{"compound": "Se hopping along O-Si⁴⁺-O at a Si(001)/SiO2 interface, model B (around 21: Si-O-Si 150° and 141°)", "method": "HSE06 (VASP, on relaxed structures, force limit: 0.015, spin orbit: False)", "activation barrier Ea for the diffusion jump [eV]": 0.42}
{"compound": "B hopping along Si⁴⁺-O-Si⁴⁺ in amorphous SiO2, model G (across 1: Si-O-Si 117°)", "method": "HSE06 (CP2K, on relaxed structures, arrangements: 3, mesh: 1, test path: True)", "activation barrier Ea for the diffusion jump [eV]": 1.48}
{"compound": "Ge hopping along Si¹⁺-O-C(for Si²⁺) at a Si(110)/SiO2 interface, model A (across 10: Si-O-Si 139°) at +4.2% strain", "method": "r2SCAN (VASP, relaxed, force limit: 0.015, mesh: 3, spin orbit: False)", "activation barrier Ea for the diffusion jump [eV]": 1.48}
{"compound": "Si(001)/SiO2 interface (model A, ε = -2.0%) with Si hopping via O-Si⁴⁺-O around site 17 (θ(Si-O-Si) = 142°, 165°)", "method": "r2SCAN (VASP, on a learned potential's structure)", "activation barrier Ea for the diffusion jump [eV]": 0.45}
{"compound": "Si(0)-Si(+3)-O diffusion step of Ga at the (110)-oriented Si/SiO2 interface (structural model A, entry no. 34, 2.42 Å Si-Si bond, 143° Si-O-Si angle)", "method": "HSE06 (CP2K, on relaxed structures, cutoff ry: 1600, force limit: 0.035, spin orbit: False, test path: True)", "activation barrier Ea for the diffusion jump [eV]": 1.68}
{"compound": "S hop across Si-O-Si unit no. 1 (114°), along Si(IV)-N-Si(IV) formed by N-for-O substitution, in SiO2 glass (model B, strain -2.1%)", "method": "HSE06", "activation barrier Ea for the diffusion jump [eV]": 0.65}
{"compound": "oxygen migration via Si⁰–Si¹⁺–O in Si(111)/SiO2 interface model E (entry 21: d(Si–Si) = 2.38 Å, ∠Si–O–Si = 127°) at a strain of -1.5%", "method": "PET-MAD (a learned potential)", "activation barrier Ea for the diffusion jump [eV]": 5.27}
{"compound": "elementary hydrogen diffusion step along Si⁰–Si³⁺–O in structure B of the (001)-oriented Si–SiO2 interface (entry 54 with Si–Si = 2.34 Å and Si–O–Si = 153°)", "method": "r2SCAN (CP2K, relaxed, mesh: 3, mesh basis: TZV2P)", "activation barrier Ea for the diffusion jump [eV]": 1.22}